Q: What does rev-vdW-DF2 give for a single Au adatom on a WSe₂ monolayer (unreacted with the surface) (remark: the same calculation in r2SCAN+rVV10 missed its lab check)?
A: The energy gain on adsorption of an isolated atom, E(slab) + E(free atom) − E(adatom/slab) is 0.86 eV.

Q: What does r2SCAN+rVV10 give for a single Ta adatom on Ru(0001), with a quarter layer of O in hcp hollows (2×2) (including any reaction with the surface) (remark: this method missed its lab check; it reacts with the surface, and a lower structure may well be missing; the slab's magnetism may be an artefact)?
A: The energy gain on adsorption of an isolated atom, E(slab) + E(free atom) − E(adatom/slab) is 8.68 eV.

Task: estimate the HSE06+D3(BJ)//r2SCAN+rVV10 result for a single Pt adatom on a WS₂ monolayer (unreacted with the surface) (remark: the same calculation in r2SCAN+rVV10 missed its lab check).
Answer: energy gain on adsorption of an isolated atom, E(slab) + E(free atom) − E(adatom/slab) 2.72 eV

Q: What does r2SCAN+rVV10 give for a single Mo adatom on Mo(110) (unreacted with the surface) (remark: this method missed its lab check)?
A: The energy gain on adsorption of an isolated atom, E(slab) + E(free atom) − E(adatom/slab) is 4.85 eV.